Relaxed structures from a DFT study of interstitial Pd at the perfect 60° dislocation in Si (Fd-3m)

They can include metastable forms and reference structures, such as a clean host or a free molecule. Learned potentials proposed many of the starting structures, and made any amorphous part.

The defect in the dipole's cell (PdSi576), relaxed in r2SCAN:
577
Lattice="18.2425 -18.9558 -1.0481 21.6862 18.9558 0.6063 0 0 15.3992" pbc="T T T"
Si 23.804 -0.401 -0.19
Si 25.93 0.474 -0.22
Si 17.619 -2.761 -0.062
Si 19.828 -16.202 0.009
Si 22.111 -15.406 0.021
Si 22.251 -5.926 0.047
Si 15.472 -3.598 0.007
Si 22.08 -3.561 -0.04
Si 24.283 -2.742 -0.022
Si 15.511 -15.41 0.067
Si 15.647 -13.066 0.135
Si 22.269 -13.04 0.071
Si 24.54 -12.282 0.111
Si 17.85 -12.242 0.088
Si 17.889 -9.886 0.106
Si 24.577 -9.893 0.108
Si 20.098 -9.085 0.081
Si 13.496 -6.835 0.145
Si 20.041 -6.722 0.05
Si 26.801 -6.69 0.115
Si 15.637 -5.951 0.087
Si 28.813 -3.409 0.08
Si 11.299 -3.181 0.142
Si 13.537 -9.153 0.175
Si 26.828 -9.102 0.166
Si 29.036 -5.808 0.167
Si 11.338 -9.884 0.343
Si 10.894 -0.932 0.331
Si 31.838 -2.542 0.389
Si 32.347 -0.242 0.448
Si 9.127 -6.144 0.482
Si 38.811 -0.423 0.51
Si 34.59 0.457 0.518
Si 6.913 -6.786 0.604
Si 9.145 -3.858 0.588
Si 34.985 2.776 0.732
Si 4.997 -2.747 0.755
Si 30.792 3.832 0.898
Si 33.022 6.766 0.88
Si 5.441 -0.412 0.968
Si 7.714 0.31 1.038
Si 1.158 0.411 0.972
Si 30.808 6.119 1.002
Si 8.403 2.619 1.133
Si 28.597 9.864 1.141
Si 29.048 0.874 1.151
Si 28.642 3.131 1.338
Si 10.843 3.29 1.341
Si 10.842 5.744 1.295
Si 26.439 6.812 1.336
Si 13.086 9.064 1.313
Si 26.398 9.131 1.308
Si 24.306 13.066 1.349
Si 17.676 5.913 1.432
Si 24.293 5.939 1.395
Si 13.094 6.637 1.359
Si 19.887 6.71 1.431
Si 19.837 9.073 1.401
Si 15.344 9.863 1.373
Si 22.048 9.878 1.376
Si 22.099 12.237 1.395
Si 15.396 12.258 1.373
Si 17.672 13.023 1.413
Si 24.466 15.417 1.418
Si 15.62 2.726 1.494
Si 22.304 2.75 1.54
Si 17.828 3.548 1.514
Si 24.452 3.588 1.472
Si 17.86 15.391 1.459
Si 20.141 16.189 1.471
Si 13.973 -0.457 1.674
Si 20.529 -0.412 1.725
Si 27.122 -0.267 1.72
Si 16.111 0.389 1.662
Si 22.704 0.407 1.73
Si 18.769 -15.397 1.948
Si 18.744 -3.568 1.88
Si 14.372 -2.808 1.926
Si 20.925 -2.76 1.868
Si 27.589 -2.59 1.942
Si 16.536 -16.23 1.972
Si 18.93 -13.038 2.003
Si 21.167 -12.242 1.998
Si 21.211 -9.875 2.007
Si 16.792 -9.098 2.037
Si 23.446 -9.091 2.024
Si 16.732 -6.745 2.013
Si 23.4 -6.714 1.988
Si 18.915 -5.929 1.968
Si 25.634 -5.912 2.027
Si 12.362 -3.909 2.046
Si 25.434 -3.537 1.965
Pd 30.035 -2.587 1.95
Si 14.576 -12.261 2.069
Si 14.609 -9.925 2.097
Si 27.972 -9.921 2.11
Si 30.223 -6.601 2.126
Si 12.433 -6.191 2.123
Si 32.531 -5.871 2.242
Si 10.235 -9.165 2.306
Si 32.79 -3.492 2.321
Si 31.188 0.695 2.264
Si 10.228 -6.865 2.367
Si 35.093 -2.748 2.378
Si 35.544 -0.409 2.445
Si 8.127 -2.952 2.547
Si 37.804 0.389 2.461
Si 5.866 -5.965 2.552
Si 5.942 -3.639 2.649
Si 33.958 3.617 2.675
Si 10.848 -0.9 2.775
Si 31.753 2.93 2.764
Si 34.055 5.946 2.777
Si 2.2 -0.399 2.899
Si 4.486 0.404 2.937
Si 8.57 -0.67 2.958
Si 4.957 2.742 2.995
Si 29.715 6.825 2.976
Si 29.696 9.128 3.037
Si 7.303 3.464 3.06
Si 7.42 5.855 3.093
Si 27.551 6.04 3.24
Si 9.709 6.599 3.197
Si 11.962 9.914 3.216
Si 25.31 9.932 3.226
Si 12.149 2.625 3.322
Si 14.286 5.878 3.304
Si 16.52 6.693 3.344
Si 23.188 6.729 3.319
Si 16.482 9.073 3.308
Si 23.136 9.083 3.295
Si 18.722 9.86 3.326
Si 18.778 12.229 3.336
Si 25.346 12.259 3.26
Si 21.019 13.029 3.332
Si 25.55 2.805 3.416
Si 14.395 3.495 3.383
Si 21.171 3.559 3.446
Si 27.646 3.713 3.366
Si 21.005 5.918 3.362
Si 21.204 15.389 3.391
Si 23.445 16.219 3.372
Si 12.689 0.306 3.502
Si 18.989 2.75 3.461
Si 17.216 -0.423 3.63
Si 19.378 0.402 3.622
Si 23.909 -0.39 3.68
Si 26.071 0.498 3.672
Si 22.069 -3.557 3.827
Si 17.627 -2.766 3.796
Si 19.831 -16.196 3.863
Si 15.477 -15.425 3.903
Si 22.111 -15.396 3.873
Si 22.272 -13.031 3.921
Si 17.842 -12.25 3.937
Si 20.095 -9.087 3.931
Si 20.04 -6.722 3.899
Si 15.636 -5.956 3.942
Si 22.25 -5.924 3.9
Si 15.482 -3.602 3.852
Si 11.221 -3 3.856
Si 24.271 -2.742 3.858
Si 15.633 -13.073 3.974
Si 24.544 -12.27 3.959
Si 17.885 -9.891 3.956
Si 24.586 -9.88 3.957
Si 26.842 -9.086 4.017
Si 13.51 -6.873 4.05
Si 26.827 -6.667 3.974
Si 29.082 -5.794 4.041
Si 29.055 -3.369 4.004
Si 13.542 -9.183 4.055
Si 11.336 -9.904 4.199
Si 31.572 -2.623 4.191
Si 32.102 -0.289 4.212
Si 9.136 -6.098 4.319
Si 34.436 0.425 4.33
Si 6.923 -6.759 4.446
Si 9.137 -3.8 4.411
Si 38.829 -0.427 4.374
Si 5.022 -2.749 4.622
Si 34.936 2.746 4.565
Si 33.014 6.744 4.739
Si 1.152 0.419 4.822
Si 30.804 3.785 4.769
Si 5.543 -0.424 4.859
Si 30.801 6.083 4.863
Si 7.885 0.288 4.976
Si 8.436 2.625 4.994
Si 28.6 9.888 4.985
Si 10.848 5.748 5.15
Si 26.426 6.852 5.13
Si 26.395 9.163 5.127
Si 10.858 3.298 5.2
Si 24.294 5.946 5.24
Si 13.097 6.639 5.208
Si 13.088 9.065 5.162
Si 15.346 9.86 5.226
Si 22.049 9.878 5.228
Si 22.101 12.238 5.249
Si 15.397 12.251 5.222
Si 24.312 13.061 5.211
Si 15.609 2.727 5.342
Si 28.718 2.984 5.323
Si 24.443 3.593 5.328
Si 17.672 5.91 5.284
Si 19.885 6.707 5.284
Si 19.837 9.072 5.253
Si 17.675 13.017 5.265
Si 17.893 15.381 5.341
Si 24.482 15.416 5.283
Si 20.16 16.185 5.34
Si 22.296 2.755 5.384
Si 17.824 3.542 5.365
Si 13.84 -0.502 5.497
Si 16.006 0.378 5.497
Si 22.704 0.412 5.549
Si 20.541 -0.412 5.558
Si 18.742 -3.572 5.739
Si 20.918 -2.76 5.728
Si 27.244 -0.306 5.659
Si 16.513 -16.231 5.814
Si 18.756 -15.402 5.796
Si 21.165 -12.241 5.849
Si 23.408 -6.706 5.837
Si 18.921 -5.93 5.82
Si 12.289 -3.74 5.809
Si 25.529 -3.508 5.791
Si 14.374 -2.811 5.764
Si 27.776 -2.622 5.845
Si 18.925 -13.041 5.853
Si 14.593 -12.275 5.925
Si 21.213 -9.873 5.857
Si 16.797 -9.096 5.889
Si 23.451 -9.086 5.873
Si 16.74 -6.742 5.864
Si 12.384 -6.065 5.939
Si 25.643 -5.892 5.875
Si 14.626 -9.95 5.957
Si 27.974 -9.92 5.962
Si 30.23 -6.628 5.989
Si 10.238 -9.146 6.146
Si 32.519 -5.877 6.088
Si 32.66 -3.489 6.133
Si 10.219 -6.843 6.206
Si 35.006 -2.754 6.195
Si 31.38 0.659 6.22
Si 35.479 -0.415 6.252
Si 37.765 0.387 6.29
Si 5.884 -5.961 6.408
Si 8.189 -2.952 6.42
Si 29.098 0.881 6.395
Si 5.987 -3.631 6.513
Si 34.003 3.626 6.537
Si 31.815 2.94 6.635
Si 34.073 5.951 6.632
Si 2.183 -0.395 6.733
Si 4.449 0.416 6.749
Si 4.958 2.748 6.838
Si 29.707 6.847 6.815
Si 8.773 -0.728 6.916
Si 7.303 3.479 6.902
Si 7.42 5.865 6.939
Si 29.7 9.147 6.877
Si 9.709 6.603 7.046
Si 27.574 3.89 7.133
Si 27.502 6.172 7.058
Si 23.142 9.085 7.146
Si 11.965 9.899 7.073
Si 25.328 9.907 7.087
Si 25.365 12.244 7.116
Si 12.151 2.594 7.18
Si 25.559 2.796 7.25
Si 14.391 3.486 7.236
Si 14.281 5.872 7.157
Si 21.013 5.916 7.214
Si 16.516 6.688 7.196
Si 23.197 6.733 7.169
Si 16.48 9.067 7.16
Si 18.719 9.856 7.178
Si 18.774 12.224 7.189
Si 21.015 13.025 7.183
Si 23.439 16.223 7.222
Si 18.992 2.75 7.311
Si 21.176 3.556 7.3
Si 21.209 15.384 7.251
Si 17.214 -0.418 7.445
Si 12.751 0.28 7.426
Si 23.819 -0.401 7.512
Si 19.389 0.402 7.452
Si 25.959 0.445 7.495
Si 17.612 -2.76 7.641
Si 19.828 -16.2 7.71
Si 22.113 -15.402 7.722
Si 22.253 -5.925 7.748
Si 15.466 -3.598 7.708
Si 22.097 -3.56 7.664
Si 24.306 -2.739 7.682
Si 15.485 -15.431 7.766
Si 15.636 -13.081 7.835
Si 22.275 -13.034 7.771
Si 17.842 -12.25 7.788
Si 24.548 -12.27 7.811
Si 17.887 -9.891 7.806
Si 24.592 -9.875 7.808
Si 20.097 -9.086 7.782
Si 13.495 -6.834 7.845
Si 20.042 -6.723 7.75
Si 26.839 -6.648 7.82
Si 15.635 -5.95 7.787
Si 29.091 -3.301 7.822
Si 11.299 -3.181 7.841
Si 13.537 -9.151 7.875
Si 26.848 -9.074 7.866
Si 29.092 -5.756 7.88
Si 11.338 -9.881 8.043
Si 31.542 -2.631 8.046
Si 10.894 -0.933 8.031
Si 32.236 -0.322 8.142
Si 9.127 -6.143 8.182
Si 38.807 -0.424 8.214
Si 34.512 0.399 8.216
Si 6.914 -6.786 8.304
Si 9.145 -3.858 8.287
Si 34.952 2.735 8.429
Si 5.003 -2.748 8.458
Si 30.795 3.842 8.595
Si 33.023 6.769 8.58
Si 5.445 -0.412 8.669
Si 7.716 0.31 8.738
Si 1.157 0.412 8.675
Si 30.809 6.127 8.701
Si 29.048 0.911 8.843
Si 8.405 2.619 8.833
Si 28.597 9.864 8.841
Si 28.64 3.159 9.037
Si 10.843 3.29 9.042
Si 10.842 5.743 8.996
Si 26.439 6.813 9.037
Si 13.088 9.057 9.016
Si 26.398 9.132 9.008
Si 17.675 5.914 9.132
Si 24.295 5.937 9.093
Si 13.095 6.633 9.06
Si 19.887 6.709 9.131
Si 19.837 9.072 9.102
Si 15.344 9.862 9.075
Si 22.048 9.878 9.076
Si 22.099 12.236 9.097
Si 15.392 12.257 9.074
Si 17.668 13.022 9.114
Si 24.307 13.064 9.05
Si 24.474 15.415 9.122
Si 15.619 2.726 9.193
Si 22.307 2.749 9.239
Si 17.826 3.548 9.214
Si 24.457 3.585 9.169
Si 17.843 15.39 9.17
Si 20.13 16.189 9.179
Si 13.972 -0.457 9.374
Si 20.533 -0.412 9.423
Si 27.182 -0.292 9.443
Si 16.109 0.39 9.361
Si 22.71 0.406 9.429
Si 18.761 -15.399 9.646
Si 18.745 -3.569 9.577
Si 25.535 -3.497 9.638
Si 14.369 -2.807 9.627
Si 20.926 -2.76 9.563
Si 16.525 -16.236 9.669
Si 18.929 -13.038 9.702
Si 21.168 -12.238 9.696
Si 21.216 -9.87 9.705
Si 16.791 -9.098 9.736
Si 23.454 -9.081 9.722
Si 16.732 -6.745 9.711
Si 23.414 -6.701 9.684
Si 18.914 -5.929 9.666
Si 25.648 -5.883 9.719
Si 12.36 -3.909 9.747
Si 27.78 -2.608 9.682
Si 14.575 -12.262 9.768
Si 14.608 -9.926 9.795
Si 27.973 -9.921 9.81
Si 30.226 -6.616 9.832
Si 12.433 -6.191 9.823
Si 32.517 -5.876 9.945
Si 10.234 -9.164 10.006
Si 32.64 -3.489 9.984
Si 31.173 0.711 9.964
Si 10.228 -6.864 10.067
Si 34.994 -2.759 10.052
Si 35.51 -0.428 10.137
Si 8.13 -2.953 10.248
Si 37.78 0.382 10.155
Si 5.867 -5.966 10.252
Si 5.946 -3.64 10.35
Si 33.957 3.614 10.371
Si 10.848 -0.9 10.476
Si 31.753 2.936 10.461
Si 34.055 5.944 10.475
Si 2.202 -0.399 10.598
Si 4.488 0.405 10.636
Si 8.572 -0.671 10.659
Si 4.959 2.742 10.694
Si 29.715 6.826 10.676
Si 29.696 9.129 10.737
Si 7.303 3.465 10.759
Si 7.421 5.856 10.792
Si 27.552 6.041 10.943
Si 9.709 6.599 10.896
Si 11.961 9.904 10.919
Si 25.311 9.931 10.928
Si 12.149 2.624 11.022
Si 14.287 5.875 11.005
Si 16.52 6.693 11.045
Si 23.188 6.73 11.015
Si 16.482 9.074 11.01
Si 23.137 9.083 10.993
Si 18.721 9.86 11.026
Si 18.775 12.228 11.037
Si 25.348 12.257 10.961
Si 21.017 13.028 11.032
Si 25.556 2.8 11.111
Si 14.395 3.494 11.083
Si 21.171 3.558 11.144
Si 27.65 3.715 11.073
Si 21.005 5.917 11.062
Si 21.203 15.388 11.089
Si 23.446 16.219 11.071
Si 12.689 0.306 11.203
Si 18.988 2.749 11.159
Si 17.216 -0.423 11.327
Si 19.378 0.402 11.318
Si 23.918 -0.389 11.377
Si 26.086 0.492 11.37
Si 22.088 -3.556 11.506
Si 17.626 -2.766 11.492
Si 24.298 -2.74 11.523
Si 19.829 -16.196 11.558
Si 15.47 -15.43 11.601
Si 22.11 -15.395 11.57
Si 22.273 -13.029 11.619
Si 17.84 -12.252 11.635
Si 20.096 -9.086 11.628
Si 20.041 -6.721 11.594
Si 15.636 -5.957 11.641
Si 22.252 -5.923 11.593
Si 15.482 -3.602 11.55
Si 11.221 -3 11.557
Si 15.63 -13.076 11.672
Si 24.545 -12.267 11.657
Si 17.885 -9.891 11.654
Si 24.589 -9.875 11.655
Si 26.845 -9.076 11.714
Si 13.509 -6.874 11.749
Si 26.831 -6.651 11.667
Si 29.082 -5.76 11.726
Si 29.07 -3.308 11.663
Si 13.541 -9.184 11.754
Si 11.335 -9.906 11.897
Si 31.501 -2.632 11.89
Si 32.069 -0.299 11.906
Si 9.136 -6.099 12.02
Si 34.415 0.412 12.025
Si 6.924 -6.76 12.146
Si 9.138 -3.8 12.113
Si 38.823 -0.429 12.062
Si 5.024 -2.749 12.321
Si 34.928 2.738 12.262
Si 33.013 6.742 12.437
Si 1.147 0.419 12.515
Si 30.803 3.782 12.471
Si 5.544 -0.424 12.558
Si 30.8 6.08 12.563
Si 7.886 0.288 12.675
Si 8.437 2.625 12.693
Si 28.6 9.887 12.686
Si 10.848 5.747 12.849
Si 26.427 6.85 12.833
Si 26.396 9.162 12.829
Si 10.858 3.298 12.899
Si 24.293 5.948 12.935
Si 13.098 6.636 12.909
Si 13.088 9.06 12.863
Si 15.343 9.864 12.926
Si 22.049 9.877 12.927
Si 22.101 12.237 12.947
Si 15.389 12.258 12.927
Si 24.312 13.061 12.91
Si 15.61 2.725 13.042
Si 28.722 2.967 13.027
Si 24.439 3.597 13.017
Si 17.673 5.909 12.983
Si 19.886 6.707 12.983
Si 19.837 9.072 12.952
Si 17.667 13.019 12.965
Si 17.854 15.385 13.011
Si 24.484 15.416 12.98
Si 20.134 16.186 13.022
Si 22.296 2.754 13.081
Si 17.824 3.541 13.064
Si 13.841 -0.503 13.197
Si 16.006 0.377 13.196
Si 22.702 0.41 13.243
Si 20.54 -0.413 13.252
Si 18.748 -3.572 13.43
Si 20.926 -2.761 13.411
Si 27.232 -0.303 13.367
Si 16.516 -16.23 13.509
Si 18.757 -15.402 13.493
Si 21.164 -12.243 13.547
Si 23.401 -6.71 13.532
Si 18.923 -5.93 13.517
Si 12.291 -3.741 13.509
Si 25.496 -3.514 13.478
Si 14.375 -2.811 13.463
Si 27.723 -2.63 13.498
Si 18.926 -13.041 13.551
Si 14.594 -12.275 13.623
Si 21.21 -9.875 13.555
Si 16.798 -9.096 13.587
Si 23.447 -9.09 13.571
Si 16.741 -6.742 13.562
Si 12.385 -6.066 13.639
Si 25.632 -5.898 13.568
Si 14.627 -9.95 13.655
Si 27.97 -9.921 13.658
Si 30.217 -6.619 13.678
Si 10.238 -9.147 13.846
Si 32.51 -5.872 13.797
Si 32.662 -3.483 13.803
Si 10.22 -6.845 13.906
Si 35.009 -2.752 13.886
Si 35.487 -0.412 13.942
Si 31.387 0.653 13.927
Si 37.772 0.386 13.981
Si 5.884 -5.96 14.108
Si 8.189 -2.952 14.121
Si 29.103 0.86 14.108
Si 5.987 -3.63 14.213
Si 34.005 3.626 14.236
Si 31.816 2.939 14.335
Si 34.073 5.951 14.33
Si 2.18 -0.395 14.427
Si 4.447 0.416 14.445
Si 4.956 2.747 14.535
Si 29.708 6.844 14.516
Si 8.773 -0.728 14.616
Si 7.302 3.478 14.599
Si 7.418 5.864 14.637
Si 29.7 9.144 14.578
Si 9.707 6.603 14.744
Si 27.578 3.878 14.836
Si 27.505 6.162 14.76
Si 23.142 9.084 14.845
Si 11.96 9.904 14.766
Si 25.328 9.907 14.786
Si 25.365 12.245 14.815
Si 12.152 2.594 14.88
Si 25.546 2.814 14.941
Si 14.392 3.485 14.937
Si 14.282 5.871 14.857
Si 21.013 5.916 14.912
Si 16.516 6.688 14.894
Si 23.197 6.732 14.868
Si 16.48 9.068 14.858
Si 18.719 9.858 14.875
Si 18.774 12.226 14.885
Si 21.014 13.026 14.88
Si 21.199 15.386 14.934
Si 23.432 16.223 14.912
Si 18.992 2.748 15.009
Si 21.176 3.556 14.998
Si 17.215 -0.419 15.144
Si 12.752 0.279 15.125
Si 19.39 0.401 15.15
